Calculated properties

Compound  Case  Method  Remark  Result
amorphous SiO2 with 4.1 OH per nm²  band of the symmetric C-H stretch of CH3 bonded to N (2 modes per cell) at the reacting site before the step O-H* + (O)2Hf(C5H5)(NMe2)* → (O)3Hf(C5H5)* + HNMe2 (earlier: HfCp(NMe2)3 binds at O-H and loses NMe2 as HNMe2, then the grafted group loses NMe2 as HNMe2 to another O-H), 1.5 nm² cell  r2SCAN+rVV10  one small patch, and a learned potential made the glass  mean internuclear distance r of the bonds taking part in the stretch 1.099 angstrom; Cartesian force constant of the bonded pair projected onto the bond axis 28.0 eV/Å²
hydroxylated m-ZrO2(001) with 7.5 bridging OH/nm²  band of the Mo-O stretch of O bonded to Mo (one mode per cell) at the reacting site after the step O-H* + MoO2Cl2 → O-MoO2Cl* + HCl, 1.1 nm² surface cell  rev-vdW-DF2  the product may have lower forms  mean internuclear distance r of the bonds taking part in the stretch 1.702 angstrom